When HfCl4 adsorbed on a full inhibitor layer of p-toluidine (bound by toluidine → C7H8N* + ½ H2; 1.9 per nm²) on clean (0001) surface of ruthenium (1.57 nm² cell) is calculated with r2SCAN+rVV10, the d(Cl_mol···H_inh), shortest is 2.53 angstrom, the d(Hf_mol···N_inh), shortest is 2.29 angstrom, the height of the precursor Hf atom above the topmost heavy atom of the undisturbed layer is 1.5 angstrom and the q_Bader of the adsorbed molecule is -0.13 e.
When MoCl5 adsorbed on a full inhibitor layer of pinacolborane (bound by HBpin + H* → BC6H12O2* + H2; 2.7 per nm²) on amorphous Al2O3 surface bearing 7.2 OH groups per nm² (1.11 nm² cell) is calculated with r2SCAN+rVV10 (remark: one patch of a glass that a learned potential made; the slab has a lower form), the d(Cl_mol···H_inh), shortest is 2.88 angstrom, the height of the precursor Mo atom above the topmost heavy atom of the undisturbed layer is 0.5 angstrom and the q_Bader of the adsorbed molecule is -0.01 e.
We ran r2SCAN+rVV10 on MoCl5 adsorbed on a full inhibitor layer of butanethiol (bound by BuSH → C4H9S* + ½ H2; 5.3 per nm²) on (2×1) oxygen-covered W(110) surface (½ ML in threefold sites) (1.70 nm² cell) (remark: the adsorbed precursor is ionized, so this holds only at about one per cell) and found that its d(Cl_mol···H_inh), shortest is 2.81 angstrom, its height of the precursor Mo atom above the topmost heavy atom of the undisturbed layer is 1.9 angstrom and its q_Bader of the adsorbed molecule is -0.68 e.
When HfCl4 adsorbed on a full inhibitor layer of phenylphosphonic acid (bound by PhPO3H2 + OH* → PC6H5O3* + H* + H2O; 3.3 per nm²) on amorphous HfO2 surface bearing 6.7 OH groups per nm² (1.19 nm² cell) is calculated with r2SCAN+rVV10 (remark: it binds more strongly between the inhibitors; one patch of a glass that a learned potential made), the d(Cl_mol···H_inh), shortest is 2.35 angstrom, the d(Hf_mol···C_inh), shortest is 2.80 angstrom, the d(Hf_mol···O_inh), shortest is 2.19 angstrom, the height of the precursor Hf atom above the topmost heavy atom of the undisturbed layer is -1.8 angstrom and the q_Bader of the adsorbed molecule is -0.12 e.
When MoCl5 adsorbed on a full inhibitor layer of butylphosphonic acid (bound by BuPO3H2 → PC4H10O3* + H*; 2.8 per nm²) on model of the native oxide film on cobalt, wurtzite CoO(0001) with bridging OH at a surface density of 5.7 nm⁻² (1.40 nm² cell) is calculated with r2SCAN+rVV10, the d(Cl_mol···H_inh), shortest is 1.98 angstrom, the d(Mo_mol···O_inh), shortest is 2.13 angstrom, the height of the precursor Mo atom above the topmost heavy atom of the undisturbed layer is -1.9 angstrom and the q_Bader of the adsorbed molecule is -0.77 e.
When MoCl5 adsorbed on a full inhibitor layer of octylphosphonic acid (bound by OctPO3H2 + OH* → PC8H18O3* + H2O; 4.1 per nm²) on amorphous SiO2 with 4.1 OH per nm² (1.45 nm² cell) is calculated with r2SCAN+rVV10 (remark: one patch of a glass that a learned potential made; the slab has a lower form), the d(Cl_mol···H_inh), shortest is 2.91 angstrom, the height of the precursor Mo atom above the topmost heavy atom of the undisturbed layer is 0.4 angstrom and the q_Bader of the adsorbed molecule is -0.01 e.
When MoCl5 adsorbed on a full inhibitor layer of butyltrihydroxysilane (bound by Si(nBu)(OH)3 → SiC4H11O3* + ½ H2; 5.2 per nm²), less one molecule per cell, on clean (110) surface of molybdenum (1.54 nm² cell) is calculated with r2SCAN+rVV10 (remark: the adsorbed precursor is ionized, so this holds only at about one per cell; the reference layer relaxed to a lower form), the d(Cl_mol···H_inh), shortest is 2.67 angstrom and the q_Bader of the adsorbed molecule is -0.85 e.